Cs2V5O13 (space group I4mm, No. 107), neutral Cs vacancy defect, 40-atom cell, chemical potentials of the pure elements; r2SCAN; E_form: 4.30 eV
In2SiO5 (space group P-1, No. 2), neutral Si vacancy defect (site 1 of 2), 32-atom cell, chemical potentials of the pure elements; r²SCAN+D3(BJ)-ATM; E_form: 15.15 eV
Sr2ZrTaO6 (space group Fm-3m, No. 225); PBEsol; bulk elastic modulus: 180 GPa
Pd7Cu3 (space group C2/m, No. 12), neutral Pd vacancy defect (site 2 of 4), Pd-rich limit, 30-atom supercell; BEEF-vdW (remark: doubtful: it includes the strain energy of another functional's geometry); E_form: 0.89 eV
(001)-oriented Mg2Si surface (space group Pnma, No. 62), d_slab = 12.0 Å; HISS (remark: doubtful: it includes the strain energy of another functional's geometry); surface energy: 0.80 J m⁻²
InBiSe2 (space group R3m), (11-20) surface, 4.2 Å film; HSEsol; calculated E_gap: 2.17 eV
Sn2GeTe2Se2 (space group C2/m, No. 12); PBEsol; longitudinal wave velocity of the polycrystalline aggregate: 3.254 km/s; polycrystalline shear wave velocity: 1.456 km/s; Debye temperature derived from elastic moduli: 162.4 K
KAuSeS (space group I4/m); MACE-MPA-0 (machine-learned potential); volume per atom: 28.6 A^3/atom
SrMg5Se2S4 (space group C2, No. 5); PBEsol; hole effective mass (harmonic mean over directions): 0.479 m_e; enthalpy of mixing ΔH_mix from the C2/m end members SrMg5Se6 and SrMg5S6: 10.03 meV per atom
ordered In2S0.5SeTe1.5 (space group Cm, No. 8); rVV10; D(E) averaged from about 0.4 eV below to about 0.4 eV above E_F: 0.206 states/eV per atom
HfTi4Al2C3 (space group R3m, No. 160), Mn-for-Hf substitution, 1-in-4 replacement; PBEsol; D(E) averaged from about 0.4 eV below to about 0.4 eV above E_F: 0.387 states/eV per atom; spin polarization ratio near the Fermi energy: 4.52 %; net spin magnetization integrated over the cell: 0.955 Bohr magnetons; highest spin moment of any atom: 0.940 Bohr magnetons
Ti2PS2 (space group R-3m); optB88-vdW; D(E) averaged from about 0.4 eV below to about 0.4 eV above E_F: 0.475 states/eV per atom
InSnSb (space group P3m1, No. 156), Pb-for-In substitution, 1-in-9 replacement; r²SCAN+rVV10 (remark: doubtful: it includes the strain energy of another functional's geometry); ΔE_sub: 0.28 eV
Y5RhPd4 (space group P4/mmm), (101) surface, 10.1 Å film; HSE06; workfunction: 3.47 eV
ZrIr3Ge4 (space group Pm, No. 6); PET-OMat-S (machine-learned potential); volume per atom: 17.1 A^3/atom
PbCdSn2Se4 (space group P2/m, No. 10), neutral Sn-on-Cd antisite defect, 32-atom cell, chemical potentials of the pure elements; r2SCAN; E_form: 0.34 eV